Calculated properties

| Crystal | Case | Theory | Remark | Result |
|---|---|---|---|---|
| H⁻ + HOCHCH2OH⁺ ion-pair channel of gas-phase HOCH2CH2OH under electron impact | parent molecule: ethylene glycol | PBE0-D3(BJ)//ωB97X-D3(BJ) | not checked against measurements | thermochemical reaction threshold ΔE(0 K) 9.90 eV |
| gaseous AsCl | name: arsenic monochloride | ωB97M-V//ωB97X-D3(BJ) | - | proportion of As 4p character in the vertically ionised molecular orbital 83 %; proportion of Cl 3p character in the vertically ionised molecular orbital 16 %; RMS radius of the orbital vacated by vertical ionization 1.6 Å |
| Pt (111), bare | reaction [C4H9S]* + Ru(tmm)(CO)3 → [C4H9S]Ru(tmm)(CO)2* + CO (Ru(tmm)(CO)3 = tricarbonyl(trimethylenemethane)ruthenium) at a full inhibitor layer of butanethiol (bound by BuSH → C4H9S* + ½ H2; 5.4 per nm²), 1.67 nm² cell | rev-vdW-DF2//r2SCAN+rVV10 | not checked against measurements; from a constrained structure, not a true saddle | saddle-point energy relative to the isolated reactants 4.94 eV; activation barrier relative to the adsorbed state 5.28 eV |
| amorphous Si3N4 with 4.3 NH2 and 4.3 NH per nm² | etch step (*N)3Si(NH2) + H2O(g) → (*N)3Si(OH) + NH3(g) (H2O replacing NH2), at the Si that starts bonded to N at 1.72, N at 1.75, N at 1.77 and N at 1.77 Å, whose 1.72 Å bond breaks, 1.16 nm² cell | transition-state theory on rev-vdW-DF2//r2SCAN+rVV10 | r2SCAN+rVV10 missed its lab check on barriers; its edge-sharing tetrahedra may be unusually reactive; one patch of a glass that a learned potential made; one site of one small amorphous model; the surface is metastable, as it has a lower form | log10 of the forward rate per vacant site (s⁻¹) from the gas at a reactant partial pressure of 1 Torr and 25 °C -12.5; log10 of the forward rate per vacant site (s⁻¹) from the gas at a reactant partial pressure of 1 Torr and 250 °C -6.6; log10 of the forward rate per vacant site (s⁻¹) from the gas at a reactant partial pressure of 1 Torr and 600 °C -3.3; log₁₀[k(25 °C)/s⁻¹] for reaction from the adsorbed complex -12.4; log₁₀[k(250 °C)/s⁻¹] for reaction from the adsorbed complex -2.1; log₁₀[k(600 °C)/s⁻¹] for reaction from the adsorbed complex 3.4 |
| gas-phase dissociative electron attachment e⁻ + MoO2Cl(OiPr) → MoO2(OiPr)⁻ + Cl | - | ωB97M-V//ωB97X-D3(BJ) | not checked against measurements; far from the other functionals | thermochemical reaction threshold ΔE(0 K) 2.33 eV |
| amorphous mixed oxide of indium, gallium and zinc in the atomic proportions 2:3:1 | In atom (bonded to 5 O; 3.75 Å from the defect) at an O vacancy holding one H (charge -1; as H on metal; the missing O was bonded to 1 In and 2 Ga; nearest metals Ga at 2.0 Å, In at 2.1 Å, Ga at 2.2 Å, Ga at 2.6 Å and Ga at 3.4 Å) | DFT-r2SCAN | such values missed their lab check, which had only other elements; a learned potential made the glass; it may ionize in a larger cell; metals trap two of the electrons, and in HSE06 such forms are almost never as stable as charge +1 | indium-115 quadrupolar coupling C_Q 233 MHz; asymmetry parameter of the nuclear quadrupole interaction 0.44 |
| SiPh(OMe)3 adsorbed on bare β-Mo2N(001) | coverage 0.69 per nm², intact | r2SCAN+rVV10 | the surface is metastable, as it has a lower form | shortest bond length between an C atom of the adsorbate and an Mo atom of the surface 2.20 Å; shortest bond length between an O atom of the adsorbate and an Mo atom of the surface 2.26 Å; largest change in d(C–C) from the free to the adsorbed molecule 0.097 Å; maximum change in Si–O bond length upon adsorption 0.055 Å; maximum change in Si–C bond length upon adsorption -0.027 Å |
| the reactant complex of the gas-phase oxidative addition Ru(CO)4 + CH3CH2I → Ru(C2H5)I(CO)4 | singlet | PBE0-D3(BJ)//ωB97X-D3(BJ) | not checked against measurements | ΔH(298 K) relative to separated reactants -78.7 kJ mol⁻¹ |